HSE predicts that GaCo$_2$Fe$_3$ (space group No. 12) has a net moment of 2.13 μB per atom. BEEF-vdW predicts that the (100) surface of HfFeNiSi2 (space group I-4m2) (7.4 Å film) has a net moment of 0.07 μB per atom. LDA gives Co$_5$Mn (space group No. 38) (remark: doubtful) a net moment of 0.66 μB per atom. HSE gives the (100) surface of Ni$_3$Rh (space group No. 139) (3.5 Å slab) (remark: doubtful: the cells may be in different spin or electronic states, so their differences needn't come from the stated change) a net moment of 1.01 μB per atom. LDA predicts that the (10$\bar{1}$0) surface of FeZrSb (space group No. 186) (11.2 Å slab) has a net moment of 0.53 μB per atom. GGA-PBEsol gives the (010) surface of Sr2PbO4-type manganese orthogermanate (13.9 Å slab) (remark: not the ground state) a net moment of 1.42 μB per atom. AM05+U predicts that Fe$_4$EuCaSi$_4$ (space group No. 65) has a net moment of 0.88 μB per atom. LDA predicts that the (101) surface of Mn$_2$BaC$_2$ (space group No. 139) (10.2 Å slab) has a net moment of 0.35 μB per atom. r²SCAN gives Ga$_2$Gd (space group No. 191) a net moment of 2.43 μB per atom. HISS predicts that Rb4NiO4 (space group C2/m) has a net moment of 0.22 μB per atom. GGA-PBEsol gives the (100) surface of Zn$_6$Cu$_2$Mn (space group No. 12) (10.5 Å slab) (remark: not the ground state) a net moment of 0.35 μB per atom. HISS predicts that Zr3RuFe2 (space group P4/mmm) (remark: doubtful: the cells may be in different spin or electronic states, so their differences needn't come from the stated change) has a net moment of 0.13 μB per atom.